When Rh2PdCdO6 (Cmmm) is calculated with r²SCAN, the imaginary part of the interband dielectric function at 0.5 eV is 16, the imaginary part of the interband dielectric function at 0.75 eV is 13, the imaginary part of the interband dielectric function at 1 eV is 6.8, the imaginary part of the interband dielectric function at 1.25 eV is 4.3, the imaginary part of the interband dielectric function at 1.5 eV is 3.2 and the imaginary part of the interband dielectric function at 2 eV is 3.0.
We ran r²SCAN on La2Rh2Al3 (C2/m) and found that its imaginary part of the interband dielectric function at 0.5 eV is 59, its imaginary part of the interband dielectric function at 0.75 eV is 50, its imaginary part of the interband dielectric function at 1 eV is 36, its imaginary part of the interband dielectric function at 1.25 eV is 26, its imaginary part of the interband dielectric function at 1.5 eV is 23 and its imaginary part of the interband dielectric function at 2 eV is 16.
We ran r²SCAN on VNi6Cu2 (P-62m) and found that its imaginary part of the interband dielectric function at 3 eV is 15 and its imaginary part of the interband dielectric function at 5 eV is 6.6.
We ran r²SCAN on ZnZrHf2 (P4/mmm) and found that its imaginary part of the interband dielectric function at 3 eV is 14 and its imaginary part of the interband dielectric function at 5 eV is 8.9.
When Pd4La2As3Te (P-4m2) is calculated with r²SCAN, the imaginary part of the interband dielectric function at 0.5 eV is 52, the imaginary part of the interband dielectric function at 0.75 eV is 33, the imaginary part of the interband dielectric function at 1 eV is 21, the imaginary part of the interband dielectric function at 1.25 eV is 15, the imaginary part of the interband dielectric function at 1.5 eV is 12 and the imaginary part of the interband dielectric function at 2 eV is 14.
We ran r²SCAN on Pd5Pt4Ga4 (I4/m) and found that its imaginary part of the interband dielectric function at 0.5 eV is 85, its imaginary part of the interband dielectric function at 0.75 eV is 42, its imaginary part of the interband dielectric function at 1 eV is 33, its imaginary part of the interband dielectric function at 1.25 eV is 28, its imaginary part of the interband dielectric function at 1.5 eV is 23 and its imaginary part of the interband dielectric function at 2 eV is 17.
We ran r²SCAN on In15Mg4La (P4/mmm) and found that its imaginary part of the interband dielectric function at 0.5 eV is 208, its imaginary part of the interband dielectric function at 0.75 eV is 128, its imaginary part of the interband dielectric function at 1 eV is 81, its imaginary part of the interband dielectric function at 1.25 eV is 55, its imaginary part of the interband dielectric function at 1.5 eV is 37 and its imaginary part of the interband dielectric function at 2 eV is 17.
We ran r²SCAN on GaTiCu2 (F-43m) and found that its imaginary part of the interband dielectric function at 3 eV is 9.4 and its imaginary part of the interband dielectric function at 5 eV is 13.